Relaxed structures from a DFT study of CNH2 adsorbed on Al-terminated Ni2Al3(10-11)

They can include metastable forms and reference structures, such as a clean host or a free molecule. Learned potentials proposed many of the starting structures, and made any amorphous part.

A slab (Al60CH2NNi30), relaxed in rev-vdW-DF2 with the first 50 atoms held:
94
Lattice="11.7163 0 0 -5.5533 10.3166 0 0 0 25" pbc="T T F"
Al 5.361 1.13 6
Al 1.908 3.193 6
Al -1.546 5.256 6
Al 6.716 7.32 6
Al 3.262 9.383 6
Al 2.685 0.572 6.107
Al 8.154 1.882 6.054
Al -0.769 2.635 6.107
Al 4.7 3.946 6.054
Al 7.493 4.698 6.107
Al 1.246 6.009 6.054
Al 4.039 6.762 6.107
Al -2.208 8.072 6.054
Al 0.585 8.825 6.107
Al 6.055 10.136 6.054
Ni 9.837 0.777 7.418
Ni 6.383 2.841 7.418
Ni 2.929 4.904 7.418
Ni -0.524 6.967 7.418
Ni -3.978 9.031 7.418
Ni 7.162 0.221 7.528
Ni 3.708 2.284 7.528
Ni 0.254 4.348 7.528
Ni -3.2 6.411 7.528
Ni 5.063 8.474 7.528
Al 2.598 0.427 8.839
Al -0.856 2.49 8.839
Al 7.407 4.553 8.839
Al 3.953 6.617 8.839
Al 0.499 8.68 8.839
Al 5.391 1.179 8.892
Al 8.184 1.932 8.946
Al 1.937 3.243 8.892
Al 4.73 3.995 8.946
Al -1.517 5.306 8.892
Al 1.276 6.059 8.946
Al 6.746 7.369 8.892
Al -2.178 8.122 8.946
Al 3.292 9.433 8.892
Al 6.085 10.185 8.946
Ni 7.074 0.074 10.257
Ni 3.62 2.138 10.257
Ni 0.166 4.201 10.257
Ni -3.287 6.264 10.257
Ni 4.975 8.328 10.257
Ni 0.945 1.582 10.366
Ni 9.207 3.645 10.366
Ni 5.753 5.708 10.366
Ni 2.299 7.771 10.366
Ni -1.155 9.835 10.366
Al 8.107 1.807 11.641
Al 4.644 3.859 11.64
Al 1.197 5.918 11.64
Al -2.252 7.995 11.641
Al 2.62 0.449 11.713
Al -0.846 2.52 11.713
Al 7.418 4.572 11.712
Al 6.794 7.421 11.729
Al 0.51 8.699 11.712
Al 3.314 9.5 11.729
Al 6.003 10.048 11.668
Al 5.415 1.216 11.774
Al 1.958 3.277 11.771
Al -1.496 5.344 11.774
Al 3.99 6.679 11.766
Ni 0.842 1.409 13.202
Ni 9.076 3.478 13.204
Ni 5.616 5.512 13.178
Ni 2.191 7.558 13.178
Ni -1.24 9.64 13.204
Ni 9.914 0.873 13.252
Ni 6.457 2.902 13.274
Ni 2.962 4.959 13.288
Ni -0.505 7.062 13.274
Ni -3.93 9.143 13.251
Al 8.03 1.555 14.421
Al 4.553 3.643 14.423
Al 1.05 5.736 14.423
Al 6.559 7.371 14.359
Al -2.436 7.808 14.421
Al 3.381 9.269 14.36
Al 2.748 0.622 14.474
Al 5.386 1.084 14.48
Al -0.755 2.714 14.474
Al 1.888 3.16 14.492
Al 7.486 4.803 14.481
Al -1.599 5.256 14.48
Al 0.681 8.868 14.481
Al 3.985 6.67 14.617
Al 5.981 10.012 14.577
C 4.96 8.303 15.307
N 5.503 9.211 16.398
H 6.216 8.775 16.994
H 4.781 9.633 16.993

A slab (Al60CH2NNi30), relaxed in rev-vdW-DF2 with the first 50 atoms held:
94
Lattice="11.7163 0 0 -5.5533 10.3166 0 0 0 25" pbc="T T F"
Al 5.361 1.13 6
Al 1.908 3.193 6
Al -1.546 5.256 6
Al 6.716 7.32 6
Al 3.262 9.383 6
Al 2.685 0.572 6.107
Al 8.154 1.882 6.054
Al -0.769 2.635 6.107
Al 4.7 3.946 6.054
Al 7.493 4.698 6.107
Al 1.246 6.009 6.054
Al 4.039 6.762 6.107
Al -2.208 8.072 6.054
Al 0.585 8.825 6.107
Al 6.055 10.136 6.054
Ni 9.837 0.777 7.418
Ni 6.383 2.841 7.418
Ni 2.929 4.904 7.418
Ni -0.524 6.967 7.418
Ni -3.978 9.031 7.418
Ni 7.162 0.221 7.528
Ni 3.708 2.284 7.528
Ni 0.254 4.348 7.528
Ni -3.2 6.411 7.528
Ni 5.063 8.474 7.528
Al 2.598 0.427 8.839
Al -0.856 2.49 8.839
Al 7.407 4.553 8.839
Al 3.953 6.617 8.839
Al 0.499 8.68 8.839
Al 5.391 1.179 8.892
Al 8.184 1.932 8.946
Al 1.937 3.243 8.892
Al 4.73 3.995 8.946
Al -1.517 5.306 8.892
Al 1.276 6.059 8.946
Al 6.746 7.369 8.892
Al -2.178 8.122 8.946
Al 3.292 9.433 8.892
Al 6.085 10.185 8.946
Ni 7.074 0.074 10.257
Ni 3.62 2.138 10.257
Ni 0.166 4.201 10.257
Ni -3.287 6.264 10.257
Ni 4.975 8.328 10.257
Ni 0.945 1.582 10.366
Ni 9.207 3.645 10.366
Ni 5.753 5.708 10.366
Ni 2.299 7.771 10.366
Ni -1.155 9.835 10.366
Al 8.107 1.799 11.622
Al 4.652 3.848 11.64
Al 1.203 5.913 11.647
Al -2.272 7.986 11.634
Al 5.999 10.053 11.643
Al 2.603 0.455 11.709
Al -0.839 2.51 11.719
Al 7.415 4.575 11.702
Al 3.969 6.633 11.712
Al 0.498 8.672 11.671
Al 5.416 1.192 11.84
Al 1.964 3.279 11.761
Al -1.493 5.346 11.763
Al 6.763 7.408 11.769
Al 3.315 9.465 11.795
Ni 0.852 1.399 13.196
Ni 6.416 2.939 13.231
Ni 9.092 3.468 13.2
Ni 5.635 5.534 13.173
Ni 2.207 7.574 13.201
Ni -1.278 9.657 13.154
Ni 9.902 0.852 13.264
Ni 2.985 4.963 13.266
Ni -0.492 7.036 13.269
Ni -3.948 9.114 13.258
Al 7.967 1.622 14.33
Al 0.594 8.895 14.335
Al 4.577 3.689 14.446
Al 1.094 5.738 14.425
Al -2.394 7.805 14.412
Al 5.901 9.906 14.445
Al 2.732 0.595 14.491
Al -0.736 2.676 14.482
Al 1.909 3.16 14.464
Al 7.506 4.767 14.463
Al -1.559 5.225 14.479
Al 4.05 6.788 14.495
Al 6.653 7.321 14.477
Al 3.246 9.373 14.579
Al 5.341 1.121 14.659
C 7.038 0.098 15.321
N 2.397 9.876 16.402
H 8.379 0.274 17
H 1.973 9.159 17.002

A slab (Al60CH2NNi30), relaxed in rev-vdW-DF2 with the first 50 atoms held:
94
Lattice="11.7163 0 0 -5.5533 10.3166 0 0 0 25" pbc="T T F"
Al 5.361 1.13 6
Al 1.908 3.193 6
Al -1.546 5.256 6
Al 6.716 7.32 6
Al 3.262 9.383 6
Al 2.685 0.572 6.107
Al 8.154 1.882 6.054
Al -0.769 2.635 6.107
Al 4.7 3.946 6.054
Al 7.493 4.698 6.107
Al 1.246 6.009 6.054
Al 4.039 6.762 6.107
Al -2.208 8.072 6.054
Al 0.585 8.825 6.107
Al 6.055 10.136 6.054
Ni 9.837 0.777 7.418
Ni 6.383 2.841 7.418
Ni 2.929 4.904 7.418
Ni -0.524 6.967 7.418
Ni -3.978 9.031 7.418
Ni 7.162 0.221 7.528
Ni 3.708 2.284 7.528
Ni 0.254 4.348 7.528
Ni -3.2 6.411 7.528
Ni 5.063 8.474 7.528
Al 2.598 0.427 8.839
Al -0.856 2.49 8.839
Al 7.407 4.553 8.839
Al 3.953 6.617 8.839
Al 0.499 8.68 8.839
Al 5.391 1.179 8.892
Al 8.184 1.932 8.946
Al 1.937 3.243 8.892
Al 4.73 3.995 8.946
Al -1.517 5.306 8.892
Al 1.276 6.059 8.946
Al 6.746 7.369 8.892
Al -2.178 8.122 8.946
Al 3.292 9.433 8.892
Al 6.085 10.185 8.946
Ni 7.074 0.074 10.257
Ni 3.62 2.138 10.257
Ni 0.166 4.201 10.257
Ni -3.287 6.264 10.257
Ni 4.975 8.328 10.257
Ni 0.945 1.582 10.366
Ni 9.207 3.645 10.366
Ni 5.753 5.708 10.366
Ni 2.299 7.771 10.366
Ni -1.155 9.835 10.366
Al 8.111 1.805 11.641
Al 1.199 5.934 11.641
Al -2.264 7.986 11.64
Al 6.005 10.045 11.64
Al 5.44 1.231 11.729
Al -0.845 2.509 11.712
Al 1.958 3.31 11.73
Al 4.648 3.858 11.669
Al 7.428 4.576 11.713
Al 3.962 6.646 11.713
Al 0.51 8.699 11.712
Al 2.635 0.49 11.766
Al -1.493 5.343 11.773
Al 6.766 7.404 11.771
Al 3.313 9.471 11.773
Ni 0.837 1.368 13.178
Ni 9.122 3.45 13.204
Ni 5.65 5.535 13.201
Ni 2.168 7.604 13.205
Ni -1.291 9.639 13.178
Ni 9.857 0.872 13.274
Ni 6.432 2.953 13.251
Ni 3.006 5 13.251
Ni -0.451 7.029 13.274
Ni -3.945 9.086 13.288
Al 5.206 1.181 14.359
Al 7.925 1.618 14.421
Al 2.028 3.08 14.361
Al 1.122 5.681 14.42
Al -2.355 7.77 14.422
Al 5.858 9.863 14.422
Al -0.674 2.678 14.48
Al 7.556 4.748 14.474
Al -1.522 5.21 14.48
Al 4.054 6.841 14.474
Al 6.696 7.286 14.492
Al 0.578 8.93 14.481
Al 3.21 9.383 14.48
Al 2.631 0.481 14.615
Al 4.627 3.823 14.578
C 3.607 2.113 15.307
N 4.154 3.016 16.4
H 4.87 2.579 16.991
H 3.434 3.434 17
